formula	space group	method	result
PdPt2TeS5	Cm	r2SCAN+D3(BJ)	mass per unit volume 7.338 g/cm3; mean nearest-neighbor separation 2.410 Å; cell length a 12.12 Å; length of lattice vector b 3.618 Å; lattice constant c 8.153 Å; angle β between the conventional lattice vectors a and c 96.50 °
SrAg2S2	I4/mmm, tetragonal	GGA-PBEsol	mass per unit volume 5.959 g/cm3; mean nearest-neighbor separation 2.756 Å; cell length a 3.921 Å; lattice constant c 13.32 Å; Sr-site bond length averaged over the 8 nearest neighbours 3.174 Å
TiAgAl	Immm, orthorhombic	r2SCAN meta-GGA	mass per unit volume 6.155 g/cm3; mean nearest-neighbor separation 2.641 Å; cell length a 4.447 Å; length of lattice vector b 5.642 Å; lattice constant c 7.859 Å; Ag-site bond length averaged over the 11 nearest neighbours 2.837 Å
CuAgCdSiSe2Te2	P1, triclinic	HSE06 hybrid DFT	mass per unit volume 5.585 g/cm3; mean nearest-neighbor separation 2.472 Å; cell length a 6.031 Å; length of lattice vector b 6.052 Å; lattice constant c 7.213 Å; mean separation ⟨d⟩ between copper and its 4 closest neighbors 2.524 Å